Computed values

formula	space group	functional	result	experiment
TlSbS4	P4/nbm, #125	rev-vdW-DF2	density 5.31 g/cm³; states at Fermi level 0.008 per eV per atom	-
Na2BrCl5	C2/m, #12	r2SCAN+rVV10	density 2.35 g/cm³; energy above competing phases 49 meV/atom; cohesive energy 2.40 eV/atom	-
cubic NbKO3	-	r2SCAN meta-GGA	density 4.68 g/cm³; energy above competing phases 9 meV/atom; cohesive energy 5.93 eV/atom	density 4.634 g/cm³ (cubic perovskite, calculated from crystal structure)
K2Au	I4/mcm	r2SCAN meta-GGA	density 3.76 g/cm³; energy above competing phases 37 meV/atom; cohesive energy 1.91 eV/atom; states at Fermi level 0.42 per eV per atom	-
ZnCl2	Pna21	r2SCAN+rVV10	density 3.12 g/cm³; energy above competing phases -735 meV/atom; cohesive energy 2.86 eV/atom	density 2.98 g/cm³ (δ, calculated from lattice parameters); ZnCl2 (phase not stated): cohesive energy 789.14 kJ/mol (standard enthalpy of atomisation at 298 K)
Na-Y-Tl compound NaYTl2	Fm-3m, #225	r2SCAN meta-GGA	density 8.21 g/cm³; energy above competing phases 33 meV/atom; cohesive energy 2.66 eV/atom; states at Fermi level 0.26 per eV per atom	-
lithium barium nitride (LiBaN)	P42/mmc, #131	r2SCAN meta-GGA	density 4.25 g/cm³; cohesive energy 3.29 eV/atom; states at Fermi level 0.04 per eV per atom	-
potassium silver phosphide (KAg2P)	I4/mmm, #139	r2SCAN+rVV10	density 4.51 g/cm³; energy above competing phases 91 meV/atom; cohesive energy 2.91 eV/atom	-
potassium beryllium fluoride (KBeF3)	Pnma, #62	r2SCAN+rVV10	density 2.51 g/cm³; energy above competing phases 4 meV/atom; cohesive energy 4.90 eV/atom	-
sodium thallium scandium iodide (NaTl2ScI6)	Fm-3m, #225	r2SCAN meta-GGA	density 5.00 g/cm³; energy above competing phases 86 meV/atom; cohesive energy 2.77 eV/atom	-
sodium niobium nitride (NaNbN2)	R-3m, #166	r2SCAN meta-GGA	density 5.02 g/cm³; cohesive energy 5.26 eV/atom	-
CaAlH	P4/nmm	r2SCAN meta-GGA	density 1.92 g/cm³; energy above competing phases 212 meV/atom; cohesive energy 2.98 eV/atom; states at Fermi level 0.34 per eV per atom	-
lead palladium oxide (PbPdO2)	Imma, #74	r2SCAN meta-GGA	density 9.43 g/cm³; energy above competing phases -3 meV/atom; cohesive energy 4.08 eV/atom	-
sodium actinium titanium oxide (NaAcTi2O6)	Amm2, #38	rev-vdW-DF2	density 6.09 g/cm³	-
ScOBr	Pmmn, #59	r2SCAN+D4	density 3.83 g/cm³; energy above competing phases -32 meV/atom	-
r-BS	R-3m, #166	r2SCAN+rVV10	density 2.59 g/cm³; energy above competing phases -47 meV/atom; cohesive energy 5.18 eV/atom	-